pristine W(110), reaction Zr(NMe2)4 → Zr(NMe2)3* + NMe2* (Zr(NMe2)4 = tetrakis(dimethylamido)zirconium) at a full inhibitor layer of acetic acid (bound by AcOH → C2H3O2* + ½ H2; 7.4 per nm²), 1.48 nm² surface unit cell by rev-vdW-DF2//r2SCAN+rVV10 (remark: not checked against measurements; from a constrained structure, not a true saddle; the inhibitors move aside, over an unknown barrier) -> ETS relative to the separated reactants 5.94 eV, barrier height measured from the adsorbed state 6.45 eV, change in transition-state energy due to the inhibitor (inhibited − uninhibited, most favorable site on each) 9.10 eV
a-SiO2 with an OH site density of 4.1 sites/nm², reaction O-H* + HfI4 → O-HfI3* + HI at a full inhibitor layer of (dimethylamino)trimethylsilane (bound by SiMe3(NMe2) + H* → SiC3H9* + C2H7N; 2.8 per nm²), 1.45 nm² surface unit cell by optB88-vdW//r2SCAN+rVV10 (remark: not checked against measurements; an unconfirmed saddle; one patch of a glass that a learned potential made; the slab has a lower form) -> ETS relative to the separated reactants 1.48 eV, barrier height measured from the adsorbed state 2.11 eV, change in transition-state energy due to the inhibitor (inhibited − uninhibited, most favorable site on each) 2.34 eV
pristine Cu(111), reaction [C2H3O2]* + AlMe3 → Me* + [C2H3O2]AlMe2* (AlMe3 = trimethylaluminium) at a full inhibitor layer of acetic acid (bound by AcOH → C2H3O2* + ½ H2; 6.7 per nm²), 1.48 nm² surface unit cell by r2SCAN+rVV10 (remark: not checked against measurements; the top may be a constrained point on the way into the layer) -> ETS relative to the separated reactants -0.17 eV
amorphous Si3N4 with 4.3 NH2 and 4.3 NH per nm², reaction Ru(dmbd)(CO)3 → Ru(dmbd)(CO)2* + CO (Ru(dmbd)(CO)3 = tricarbonyl(2,3-dimethylbutadiene)ruthenium) at a full inhibitor layer of acetic acid (bound by AcOH + NH2* → C2H3O2* + NH3; 4.3 per nm²), 1.16 nm² cell by optB88-vdW//r2SCAN+rVV10 (remark: not checked against measurements; a spectator ligand has slipped on or left its metal; its edge-sharing tetrahedra may be unusually reactive; one patch of a glass that a learned potential made; the slab has a lower form) -> ETS relative to the separated reactants 1.71 eV, barrier height measured from the adsorbed state 2.63 eV, change in transition-state energy due to the inhibitor (inhibited − uninhibited, most favorable site on each) 0.95 eV, ΔE_rxn (separated reactants → adsorbed products) 1.61 eV
a-SiCN:H with 39 at.% H (modeled as Si36N22C28H54), reaction Si-N + H2 → Si-H + H-N of one molecule with one Si-N bond, one 1.75 Å Si–N linkage selected for low TS energy, attack at the Si center bearing 2 N and 2 C, leaving N carrying 1 H and 2 Si at 108° and 115° to the linkage by r2SCAN on r2SCAN+rVV10 geometries (remark: barely checked against measurements; the glass is a bond-switching model; probably about 0.2 eV too low, to judge by coupled cluster on molecules; the highest of 2 saddles; the attacked bond doesn't fully break) -> TS energy (relative to the isolated molecule and bare glass) 1.67 eV, activation energy relative to the molecule's lowest-energy state next to the bond 1.69 eV
a-HfO2 with an OH site density of 6.7 sites/nm², reaction [C4H9S]* + Hf(NEtMe)4 → NEtMe* + [C4H9S]Hf(NEtMe)3 (Hf(NEtMe)4 = tetrakis(ethylmethylamido)hafnium) at a full inhibitor layer of butanethiol (bound by BuSH + OH* → C4H9S* + H2O; 3.3 per nm²), less one molecule per cell,, 1.19 nm² surface unit cell by r2SCAN+rVV10 (remark: not checked against measurements; an unconfirmed saddle; one patch of a glass that a learned potential made) -> ETS relative to the separated reactants 0.36 eV, barrier height measured from the adsorbed state 1.50 eV
pristine Ru(0001), reaction Hf(MeCp)2Me(OMe) → Hf(MeCp)2(OMe)* + Me* (Hf(MeCp)2Me(OMe) = methoxo(methyl)bis(methylcyclopentadienyl)hafnium) at a full inhibitor layer of butanal (bound by butanal → C4H7O* + ½ H2; 3.8 per nm²), 1.57 nm² surface unit cell by optB88-vdW//r2SCAN+rVV10 (remark: not checked against measurements) -> ETS relative to the separated reactants 0.65 eV, barrier height measured from the adsorbed state 1.66 eV, change in transition-state energy due to the inhibitor (inhibited − uninhibited, most favorable site on each) 1.95 eV
amorphous Al2O3 with 7.2 OH per nm², reaction [C5H7O2]* + AlMe2(OiPr) → Me* + [C5H7O2]AlMe(OiPr)* (AlMe2(OiPr) = isopropoxodimethylaluminium) at a full inhibitor layer of acetylacetone (enol) (bound by Hacac + OH* → C5H7O2* + H2O; 3.6 per nm²), less one molecule per cell,, 1.11 nm² cell by rev-vdW-DF2//r2SCAN+rVV10 (remark: not checked against measurements; a higher saddle may lie on the way; one patch of a glass that a learned potential made; the slab has a lower form) -> ETS relative to the separated reactants 0.16 eV, barrier height measured from the adsorbed state 1.26 eV
pristine Mo(110), reaction Mo(CO)6 → Mo(CO)5* + CO* at a full inhibitor layer of butanethiol (bound by BuSH → C4H9S* + ½ H2; 5.9 per nm²), less one molecule per cell,, 1.54 nm² surface unit cell by optB88-vdW//r2SCAN+rVV10 (remark: not checked against measurements; a higher saddle may lie on the way; from a constrained structure, not a true saddle; the inhibitors move aside, over an unknown barrier) -> ETS relative to the separated reactants -1.18 eV, change in transition-state energy due to the inhibitor (inhibited − uninhibited, most favorable site on each) 3.13 eV
amorphous SiBCN (hydrogen content 8 at.%, cell composition Si28B24N54C8H10), reaction Si-N + H2 → Si-H + H-N of one molecule with one Si-N bond, one typical site: 1.74 Å bond, attacked Si with 4 N neighbors, leaving N with 1 B and 2 Si neighbors, angles to the bond 116° and 121° by r2SCAN+rVV10 (remark: barely checked against measurements; the glass is a bond-switching model; other bonds change too; this glass's gap and easiest reactions may be those of defects; probably about 0.2 eV too low, to judge by coupled cluster on molecules; the attacked bond doesn't fully break) -> TS energy (relative to the isolated molecule and bare glass) 2.21 eV, activation energy relative to the molecule's lowest-energy state next to the bond 1.77 eV